DFT-PBE gives a neutral tin vacancy in ordered Sn0.5Ge0.5Se0.5Te0.5 [R3m, No. 160] (28-atom cell) a mean outward NN displacement Δr around the defect of 0.203 Å and a maximum atomic displacement in the host lattice of 0.205 Å.
PBE+D3(BJ) predicts that a neutral tungsten-on-molybdenum antisite (site 2 of 2) in ordered W0.5Mo0.5S1.5Te0.5 [P3m1, No. 156] (48-atom cell) has a mean outward NN displacement Δr around the defect of -0.001 Å and a maximum atomic displacement in the host lattice of 0.006 Å.
DFT (r2SCAN) gives a neutral Pb-on-Se antisite in Pb3HgSeTe3 [Amm2] (32-atom cell) a mean outward NN displacement Δr around the defect of 0.121 Å and a maximum atomic displacement in the host lattice of 0.272 Å.
DFT-PBEsol predicts that a neutral Zr-on-Hf antisite (site 1 of 2) in Hf3ZrO8 [Pmm2] (48-atom cell) has a mean outward NN displacement Δr around the defect of 0.009 Å and a maximum atomic displacement in the host lattice of 0.009 Å.
DFT (LDA) gives a neutral oxygen vacancy in rutile germanium oxide [P4_2/mnm, No. 136] (24-atom cell) a mean outward NN displacement Δr around the defect of -0.059 Å and a maximum atomic displacement in the host lattice of 0.107 Å.
DFT-PBE predicts that a neutral zirconium-on-niobium antisite in ZrNbN2 [P-6m2, No. 187] (36-atom cell) has a mean outward NN displacement Δr around the defect of 0.043 Å and a maximum atomic displacement in the host lattice of 0.045 Å.
DFT-PBE predicts that a neutral gallium vacancy in ordered In0.75Ga0.25As0.5Sb0.5 [R3m, No. 160] (32-atom cell) has a mean outward NN displacement Δr around the defect of -0.256 Å and a maximum atomic displacement in the host lattice of 0.405 Å.
DFT-PBEsol predicts that a neutral cobalt-on-nickel antisite in CoNiCu4 [R-3m, No. 166] (24-atom cell) has a mean outward NN displacement Δr around the defect of 0.003 Å and a maximum atomic displacement in the host lattice of 0.004 Å.